With r²SCAN, we obtain for Hf-for-Al substitution in the Mo(110)/a-Al2O3/Mo(110) stack (excess O: 6.2 nm⁻²) (2.3 Å from the electrode's outermost atomic layer at interface 1, bonded to 5 O, 8.9×10¹³ cm⁻²) (remark: one site in one model; only its sign was checked against measurements) a ΔΦe, positive for increasing effective work function of -0.06 eV.

Calculations on interstitial C in a-HfO2/a-SiO2 with 1.7 per nm² of excess O, between TiN(001) electrodes (in the electrode's outer plane at interface 1 (with the amorphous HfO2), 8.6×10¹³ per cm²) with PBEsol (remark: one site in one model; includes a wider rearrangement of the stack; only its sign was checked against measurements) yield a ΔΦe, positive for increasing effective work function of -0.01 eV.